Computed values

The H–N complex (H_i–N_O) in bixbyite In2O3 [Ia-3] (charge +1, spin 1/2, about C1 symmetry, nucleus: In with 4 O at 2.07 to 2.23 Å and 1 N at 2.15 Å, 2.15 Å from the atom with the most spin) was studied in DD-PBE0 on HSE06 geometries (remark: this charge is never the stable one; the isotropic part lacks core polarization), where its A_iso(¹¹⁵In) equals -200 MHz and its ¹¹⁵In anisotropic HF coupling A_aniso (A∥ = A_iso + 2A_aniso) equals -3.66 MHz.
Within HSE06, Pt on Ga's site in InGaZnO4 [P2/m] (Ga and Zn ordered in rows, charge 0, spin 1/2, about Cs symmetry, nucleus: In with 6 O at 2.14 to 2.23 Å, 3.64 Å from the atom with the most spin, mean of 2 alike) (remark: the isotropic part lacks core polarization) is found to have an A_iso(¹¹⁵In) of -3.57 MHz and a ¹¹⁵In anisotropic HF coupling A_aniso (A∥ = A_iso + 2A_aniso) of 0.27 MHz.
Within PBEsol on HSE06 geometries, the vacancy–In complex (Va_O–In_Hf) in monoclinic HfO2 [P21/c] (charge -2, spin 1/2, on the O site with 3 Hf at a mean 2.08 Å, about C1 symmetry, nucleus: In with 3 O at 2.17 to 2.36 Å, part of the defect, 3.06 Å from the atom with the most spin) (remark: the isotropic part lacks core polarization) is found to have an A_iso(¹¹⁵In) of -168 MHz and a ¹¹⁵In anisotropic HF coupling A_aniso (A∥ = A_iso + 2A_aniso) of 16.4 MHz.
Within r²SCAN on HSE06 geometries, a vacancy of In in zinc-blende InP [F-43m] (charge 0, spin 1/2, about Cs symmetry, nucleus: In with 4 P at 2.56 to 2.57 Å, 4.36 Å from the atom with the most spin, mean of 2 alike) (remark: a lower, rearranged state exists; the state is in doubt; the isotropic part lacks core polarization; in a test radical the isotropic part was over 25% off the all-electron value) is found to have an A_iso(¹¹⁵In) of 211 MHz and a ¹¹⁵In anisotropic HF coupling A_aniso (A∥ = A_iso + 2A_aniso) of 7.43 MHz.